r2SCAN+rVV10 run on (2×1)-reconstructed Ge(100) surface with each dimer atom capped by a single Br, etch step (*Ge)2GeBr2 + HBr(g) → (*Ge)GeBr3 + *GeH (HBr breaking the Ge-Ge back bond; once the site has reacted with 1 HBr), 1.28 nm² supercell (remark: includes the strain of a crowded layer) finished: interatomic distance between the newly bonded Ge and Br atoms in the product = 2.32 Å, interatomic distance between the newly bonded Ge and H atoms in the product = 1.53 Å